{"compound": "ZrTiN2 (zirconium titanium nitride)", "space_group": "P-3m1", "system": "neutral titanium-on-zirconium antisite defect (site 2 of 2), calculated in a cell of 48 atoms", "method": "HISS", "density of states within about 0.4 eV of the Fermi level [states/eV per atom]": 0.301}
{"compound": "WRuO4 (tungsten ruthenium oxide)", "space_group": "Cmmm", "system": "neutral oxygen-site vacancy (next to 2 Ru and 1 W), calculated in a cell of 24 atoms", "method": "revTPSS", "density of states within about 0.4 eV of the Fermi level [states/eV per atom]": 0.465}
{"compound": "Ru2Rh3Pt2", "space_group": "C2/m", "method": "BEEF-vdW", "density of states within about 0.4 eV of the Fermi level [states/eV per atom]": 1.371}
{"compound": "Zr-Ag-Al compound Zr2AgAl2", "space_group": "P4/mbm", "system": "neutral silver-on-aluminum antisite defect, calculated in a cell of 40 atoms", "method": "optB88-vdW", "density of states within about 0.4 eV of the Fermi level [states/eV per atom]": 0.556}
{"compound": "Ni-Zn-Ga compound Ni3Zn3Ga", "space_group": "R-3m", "method": "vdW-DF3-opt1", "density of states within about 0.4 eV of the Fermi level [states/eV per atom]": 0.416}
{"compound": "Hf6IrSb2 (hafnium iridium antimonide)", "space_group": "P31m", "system": "indium substituting for antimony, sublattice concentration 1/6", "method": "optB88-vdW", "density of states within about 0.4 eV of the Fermi level [states/eV per atom]": 0.727}
{"compound": "MoSi (molybdenum silicide)", "space_group": "P4/nmm", "system": "neutral interstitial boron, calculated in a cell of 32 atoms", "method": "PBEsol", "density of states within about 0.4 eV of the Fermi level [states/eV per atom]": 0.368}
{"compound": "Mg-Pd-Au compound Mg2Pd5Au5", "space_group": "C2/m", "system": "neutral magnesium-on-palladium antisite defect (next to 6 Au, 2 Mg and 4 Pd), calculated in a cell of 36 atoms", "method": "HSE12", "density of states within about 0.4 eV of the Fermi level [states/eV per atom]": 0.230}